DFT results

Within GFN1-xTB (tight binding), GeSi3 (space group R3m) (-1.2% biaxial strain in the (0001) plane) is found to have a volume of 22.2 Å³ per atom.
Ni₂Pd₂GeSi₃ (space group No. 6) was studied in DFT (r2SCAN) (remark: doubtful: it includes the strain energy of another functional's geometry), where its enthalpy of formation equals -0.43 eV/atom.
Within DFT-PBE, ilmenite CdSnO3 (space group R-3) is found to have a volume of 13.8 Å³ per atom.
Within AM05, CdMg₃O₄ (cadmium magnesium oxide) (space group No. 156) is found to have a volume of 13.2 Å³ per atom.